Calculated properties

r²SCAN+rVV10 predicts that a rearranged OH-bearing amorphous InGaZnO4 slab with 6.9 F atoms per nm² in place of OH (surface area of 1.16 nm² per cell) (remark: one patch of a glass that a learned potential made) has an initial-state mean Bader charge of the surface gallium atoms that go on to bond 1 added F of 1.95 e, an average Bader charge on surface Ga atoms with 1 added F, after surface modification of 1.99 e, an initial mean bond distance to back-bonded O neighbors, intact bonds, for surface Ga that takes up 1 added F of 1.865 Å and a ⟨d(Ga–O)⟩ of the intact back bonds after modification for surface Ga bonded to 1 of the added F atoms of 1.855 Å.
ωB97M-V//ωB97X-D3(BJ) gives the gas-phase dissociative ionization e⁻ + SeOF3 → SeF3⁺ + O + 2 e⁻ (remark: not checked against measurements) a 0 K thermochemical threshold energy of 11.36 eV.
binary-encounter-Bethe (BEB) theory on Hartree-Fock orbitals with an ωB97M-V threshold predicts that gaseous SiMe2(nBu) (name: butyldimethylsilicon) (remark: not checked against measurements) has an electron collisional ionisation rate coefficient in a Maxwellian plasma with kT_e = 2 eV of 8.9e-16 m³/s, an electron collisional ionisation rate coefficient in a Maxwellian plasma with kT_e = 3 eV of 5.1e-15 m³/s, an electron collisional ionisation rate coefficient in a Maxwellian plasma with kT_e = 5 eV of 2.9e-14 m³/s and an electron collisional ionisation rate coefficient in a Maxwellian plasma with kT_e = 10 eV of 1.4e-13 m³/s.
scalar-relativistic r²SCAN gives an isolated system of one neutral neon atom and one neutral bromine atom (lowest electronic state found, head-on collision, vs. center-of-mass energy) (remark: not checked against measurements) a closest-approach distance at 1000 eV of 0.4455 Å and a closest-approach distance at 3000 eV of 0.2921 Å.
rev-vdW-DF2 predicts that cyclo[CH2CH2CH2CHCHCH] adsorbed on Al-terminated γ-TiAl(110) has a nearest-neighbour C_ads–Al_surf distance of 2.21 Å and a maximum C–C bond distance in the adsorbate of 1.53 Å.
RPBE on rescaled r²SCAN geometries gives a self-supporting film (orientation (110), thickness 1.14 nm) of tetragonal tungsten disilicide (space group I4/mmm, tetragonal) (number of atomic layers N = 5) (remark: this method missed its lab check on elements' work functions) a workfunction ϕ of 4.15 eV.
PBEsol on HSE06 geometries predicts that interstitial H (charge -1; 0.9 Å into the amorphous SiO2 from the interface; nearest its centre are H at 0.0 Å, Si at 1.6 Å and Hf at 2.0 Å) in a stack of a-HfO2/a-SiO2 stack (remark: atoms' shifts narrowly missed their lab check; one small model of the interface) has an initial-state Si 2p XPS shift produced by the defect at a single atomic site 3.4 Å from its center of -0.05 eV, an initial-state contribution to the defect-induced O 1s binding-energy shift ΔE_B of an individual atom 3.5 Å from the defect center (algebraically lower of 2 distinct shifts at that distance) of -0.28 eV and a defect-induced O 1s BE shift without final-state effects (one atom 3.5 Å from the defect center, higher signed value of the 2 site types there) of -0.12 eV.
r²SCAN+rVV10 gives SiH2Cl2 adsorbed on bare rutile TiO2(110) (coverage 0.87 per nm², reacted: split into SiHCl2 (on O and Ti) and H (on O), 1 Si-H bond opened) (remark: not checked against measurements; electrons probably enter the slab's conduction band, so it's sensitive to the cell and method; depends on the slab's thickness; other products may be lower) an E_ads for reactive adsorption from the gas phase (negative if exothermic) of -1.82 eV.
rev-vdW-DF2 predicts that ZnEt2 adsorbed on Mo(110), with half a layer of O in threefold hollows (2×1) (molecularly adsorbed at 0.89 per nm²) (remark: at best metastable, as a reacted form is lower in r2SCAN+rVV10) has a shortest interfacial Zn-Mo bond, adsorbate Zn to substrate Mo of 2.73 Å.
r2SCAN predicts that Rh_Cu substitutional defect in amorphous Cu50Ta50 (average over sites) (remark: not checked against measurements; a learned potential made the glass; only 2 sites gave a value; sites were chosen for an easy hop of the host's atom) has an E_b(solute–V_Cu), neighbouring pair, positive for attraction of 0.05 eV and an activation barrier for a jump into an adjacent vacant Cu site of 0.82 eV.
DD-PBE0 on HSE06 geometries predicts that a substitutional Fe impurity at the Zr site (Fe_Zr) in monoclinic zirconia (charge 0, spin 2, about C1 symmetry, nucleus: O with 1 Fe at 2.03 Å and 2 Zr at 2.08 to 2.14 Å, 2.03 Å from the atom with the most spin) (remark: the ground state is unsure) has a ¹⁷O isotropic hyperfine coupling constant of -19.0 MHz, an A_dip(¹⁷O) (A∥ = A_iso + 2A_dip) of -4.10 MHz, a ¹⁷O quadrupole coupling constant of -2.74 MHz and a site spin magnetisation (Voronoi-cell integration) of 0.166 electrons.
RPBE//r²SCAN+rVV10 gives the reaction Zn(TMEDA)* + 2 Cl* → Zn vacancy + ZnCl2(TMEDA)(g) (TMEDA = tetramethylethylenediamine) at a top Zn atom (originally bonded to 4 Cl) on δ-ZnCl2(100) (1.82 nm² cell) (remark: not checked against measurements) an energy change on desorption of the etch product of -0.25 eV.